N_O defect in a-Ga-Zn-O (Ga/Zn = 5/1), charge +1, as N bonded to an O, with O bonded to Ga at 1.92 Å, Ga at 1.99 Å, and N bonded to Ga at 1.95 Å, Ga at 1.98 Å, Ga at 2.18 Å by r2SCAN meta-GGA (remark: a learned potential made the glass) → O-N bond length 1.528 Å, highest harmonic wavenumber of the defect's atoms, with the host held 778 cm-1, Bader charge of that O -0.94 e, Bader charge of that N -0.90 e